Computed values

GGA-PBEsol run on YRhAu2 in I-4m2 finished: elastic constant C13 = 122.3 GPa, elastic constant C33 = 205.0 GPa, elastic constant C44 = 68.32 GPa, ν_VRH = 0.334, longitudinal sound velocity v_l (polycrystalline) = 4.029 km/s, transverse elastic wave velocity in the polycrystal = 2.014 km/s
GGA-PBEsol run on ZrInSn2 in P4/mmm finished: elastic constant C13 = 49.49 GPa, elastic constant C33 = 165.8 GPa, elastic constant C44 = 27.91 GPa, ν_VRH = 0.317, longitudinal sound velocity v_l (polycrystalline) = 3.931 km/s, transverse elastic wave velocity in the polycrystal = 2.035 km/s